Calculated properties

Crystal; System; Functional; Remark; Reverse activation barrier from the separately adsorbed products [eV]
reaction Si2H6* → 2 SiH3* on Ru(10-15) precovered with 2.4 Me-amd per nm²; 1.69 nm² cell, Me-amd: N,N'-dimethylacetamidinate; optB88-vdW//rev-vdW-DF2; "the same calculation in rev-vdW-DF2 missed its lab check on clean surfaces' barriers; an adsorbed state may be short-lived; the barrier may be far too high, as the path may not begin at the reactant's lowest pose; only an estimate, as no saddle converged"; 1.29